[DFT (r2SCAN)] Ca12Pd6Sn [Im-3]: interstitial electron count per f.u. = 0.26
[DFT (r2SCAN)] tetragonal ScTiRh [P4/nmm]: interstitial electron count per f.u. = 0.15
[DFT (r2SCAN)] tetragonal Zr5Ni [P4/mmm]: interstitial electron count per f.u. = 0.18
[DFT (r2SCAN)] Th6Mn23-type Yb6Fe23 [Fm-3m]: interstitial electron count per f.u. = 0.03
[DFT (r2SCAN)] orthorhombic Sc3IrAg [Cmcm]: interstitial electron count per f.u. = 0.16
[DFT (r2SCAN)] Y3AuO [Cmcm]: interstitial electron count per f.u. = 0.17
[DFT (r2SCAN)] SrY8 [Fmmm]: interstitial electron count per f.u. = 0.74
[DFT (r2SCAN)] tetragonal ScTi3Cu2 [P4mm]: interstitial electron count per f.u. = 0.30
[DFT (r2SCAN)] Sc2S [Pnma]: interstitial electron count per f.u. = 0.06
[DFT (r2SCAN)] orthorhombic SrMg6Ag6 [Immm]: interstitial electron count per f.u. = 0.09
[DFT (r2SCAN)] tetragonal Ca5Hg3 [I4/mcm]: interstitial electron count per f.u. = 0.06
[DFT (r2SCAN)] orthorhombic NbCuAl [Amm2]: interstitial electron count per f.u. = 0.09
[DFT (r2SCAN)] tetragonal Ti8Sb [I4/mmm]: interstitial electron count per f.u. = 0.20
[DFT (r2SCAN)] tetragonal Hf5ZrRu4 [P4/mmm]: interstitial electron count per f.u. = 0.06
[DFT (r2SCAN)] triclinic Ca13Pd2 [P-1]: interstitial electron count per f.u. = 0.66
[DFT (r2SCAN)] orthorhombic La3Y2Au3 [Immm]: interstitial electron count per f.u. = 0.10